Simulation summary

ZrCo$_{2}$Si$_{2}$ [I4/mmm]; the RPA on a reaction (on r²SCAN's orbitals); energy released on reaction with solid S (RPA): 1.93 eV per S atom
CuAuSn [I4/mmm]; the RPA on a reaction (on r²SCAN's orbitals); energy released on reaction with solid S (RPA): 0.79 eV per S atom
Cr3Si-type Mo$_{3}$Os; the RPA on a reaction (on r²SCAN's orbitals); energy released on reaction with solid S (RPA): 1.45 eV per S atom
TaMnCo$_{4}$ [F$\bar{4}$3m]; the RPA on a reaction (on r²SCAN's orbitals); energy released on reaction with solid S (RPA): 1.92 eV per S atom